Within rev-vdW-DF2, an ordered monolayer of the phosphonic acid C11H26NO3P (R-PO(OH)2 → RPO3H* + ½ H2, R = 11-aminoundecyl) on clean Cu(111) single-crystal surface (4.55 molecules per square nanometre, with 1 in the computational cell) (remark: not checked against measurements) is found to have a reaction energy per molecule relative to the uncoated surface and gas-phase molecules (negative = favorable) of -2.25 eV, a monolayer formation energy per unit area from the uncoated surface and the gas (negative if favourable) of -10.2 eV/nm² and a surface work function prior to functionalisation of 5.06 eV.